Calculated properties

| Formula | Space group | Case | Theory | Remark | Result |
|---|---|---|---|---|---|
| TiCl4 adsorbed on fluorinated bixbyite Y2O3(111) with 3.1 bridging F per nm² | - | intact molecule, surface coverage 0.52 nm^-2 | r2SCAN+rVV10 | partly dissociated, with a bond stretched by over 18%; a bond of the surface opens | total Bader charge summed over the adsorbate atoms, net of nuclear charge -0.57 e; vacuum-level change caused by the adsorbate 1.12 eV |
| reaction Ru(tmm)(CO)3* → Ru(CH2C(CH)CH2)(CO)3* + H* on Ru(0001) precovered with 7.5 H per nm² | - | 1.59 nm² cell, tmm: trimethylenemethane | RPBE//rev-vdW-DF2 | - | apparent activation energy relative to the gas-phase reactant -0.39 eV; TS energy shift, covered minus clean surface, gas-referenced 0.09 eV |
| gas-phase dissociative ionization e⁻ + V(NEtMe)4 → V(NEtMe)3⁺ (rearranged) + NEtMe + 2 e⁻ | - | - | ωB97M-V//ωB97X-D3(BJ) | not checked against measurements | thermodynamic threshold (T = 0 K) 8.60 eV |
| two-atom system of uncharged Ne and Sn in free space | - | lowest-energy state found, with respect to the isolated atoms | scalar-relativistic LDA | not checked against measurements | interaction potential at an internuclear distance of 0.5 Å 980.6 eV; interaction potential at an internuclear distance of 0.6 Å 553.2 eV; interaction potential at an internuclear distance of 0.7 Å 332.8 eV; interaction potential at an internuclear distance of 0.8 Å 211.6 eV; interaction potential at an internuclear distance of 0.9 Å 137.5 eV; interaction potential at an internuclear distance of 1 Å 86.41 eV |
| (2×1)-reconstructed silicon (100) surface with one bromine atom bonded to each dimer atom | - | one impact of a neutral 5 eV H atom, incident along the normal, aimed at a point 0.1 Å from the highest Si atom, on a line that passes 0.77 Å from Br 2.1 Å above the top and 0.10 Å from Si at the top, slab at 0 K, depths below the host's highest atom, negative above it | r2SCAN molecular dynamics | one trajectory, not a mean | projectile depth at 13.3 fs -2.31 Å; projectile depth at 15.5 fs -2.13 Å; projectile depth at 16.2 fs -2.08 Å; projectile depth at 41.7 fs 0.51 Å; projectile depth at 74.4 fs 2.73 Å; projectile depth at 108.9 fs -0.46 Å |
| single Ru adatom on W(110)-(2×1)-O with 0.5 ML of O in threefold hollow sites | - | - | transition-state theory on RPBE with r2SCAN+rVV10's prefactor | the same calculation in r2SCAN+rVV10 missed its lab check on barriers; the search for paths was incomplete; the adatom is metastable, as it's lower once it enters or rearranges the surface | per-path rate constant for hopping in the direction with the second-lowest barrier at 25 °C 7.4e-08 s⁻¹; per-path rate constant for hopping in the direction with the second-lowest barrier at 100 °C 0.00064 s⁻¹; per-path rate constant for hopping in the direction with the second-lowest barrier at 250 °C 20 s⁻¹; per-path rate constant for hopping in the direction with the second-lowest barrier at 400 °C 6000 s⁻¹ |
| clean RuAl(110) slab | - | O atom (bonded to C and Si, and to Al of the surface; one of 2 alike) of intact adsorbed Si(OEt)4, adsorbate coverage of 1.00 per nm² | PBEsol ΔSCF on r2SCAN+rVV10 geometries | not checked against measurements; at best metastable, as a reacted form is lower | core-level O 1s binding-energy shift (relative to O bonded to C and Si in gaseous Si(OEt)4, after adding the adsorbate-free surface's work function) -1.25 eV |
| α-Al2O3 | R-3c | Sc on Al's site, neutral, 1e20 defects/cm³ | HSE06 (partly with r2SCAN force constants) + T-matrix and Boltzmann transport | the same calculation in r2SCAN missed its lab check | mean inverse phonon lifetime at 2 THz from defect-induced force-constant changes alone 0.15 ns⁻¹; mean inverse phonon lifetime at 3 THz from defect-induced force-constant changes alone 0.82 ns⁻¹; mean inverse phonon lifetime at 4 THz from defect-induced force-constant changes alone 2.9 ns⁻¹; mean inverse phonon lifetime at 6 THz from defect-induced force-constant changes alone 27 ns⁻¹; mean inverse phonon lifetime at 8 THz from defect-induced force-constant changes alone 74 ns⁻¹; mean inverse phonon lifetime at 12 THz from defect-induced force-constant changes alone 75 ns⁻¹ |